First-principles data

Formula; Symmetry; System; Functional; Remark; Nearest-neighbor Al–Si distance [Å]; Radial force constant of the shortest Al–Si pair [eV/Å²]; Distance from Al to each of its 2nd to 4th closest Si neighbours [Å]; k_stretch(Al–Si) for the 2nd–4th closest Si atoms to Al [eV/Å²]
3C-SiC; F-43m; Al on C's site, charge +1, 2 unpaired electrons; hybrid DFT (HSE06); rough, as its electronic state depends on the k-points; 2.23; 14.2; 2.23; 12.6